First-principles data

r2SCAN+U predicts that Li₄NiNbO₆ (#5) has a nearest-neighbour Ni–O distance of 1.88 angstrom, a nearest-neighbour Nb–O distance of 1.96 angstrom and a nearest-neighbour Li–O distance of 2.02 angstrom. r2SCAN+U predicts that CuNi₂Fe₃(PO₄)₆ (#146) has a nearest-neighbour P–O distance of 1.51 angstrom, a nearest-neighbour Fe–O distance of 1.90 angstrom, a nearest-neighbour Cu–O distance of 1.93 angstrom and a nearest-neighbour Ni–O distance of 2.10 angstrom. r2SCAN gives Ca₃LaB₂₄ (#65) a NN B–B separation of 1.66 angstrom, a nearest-neighbour Ca–B distance of 3.02 angstrom and a nearest-neighbour La–B distance of 3.04 angstrom. r2SCAN gives Sc₂Zn₅Al (#38) a NN Zn–Zn separation of 2.65 angstrom, a nearest-neighbour Zn–Al distance of 2.66 angstrom and a nearest-neighbour Sc–Zn distance of 2.82 angstrom. r2SCAN predicts that Ba₂Au₇In (#115) has a NN Au–Au separation of 2.69 angstrom, a nearest-neighbour Au–In distance of 2.81 angstrom and a nearest-neighbour Ba–Au distance of 3.43 angstrom. r2SCAN predicts that ZrVSb (#139) has a nearest-neighbour V–Sb distance of 2.78 angstrom and a nearest-neighbour Zr–Sb distance of 2.91 angstrom. r2SCAN gives Y₂MgAu₄In (#123) a nearest-neighbour Mg–Au distance of 2.96 angstrom, a nearest-neighbour Y–Au distance of 2.96 angstrom and a nearest-neighbour Au–In distance of 3.04 angstrom. r2SCAN gives Rh₂SiBi (#26) a nearest-neighbour Rh–Si distance of 2.28 angstrom and a nearest-neighbour Rh–Bi distance of 2.69 angstrom.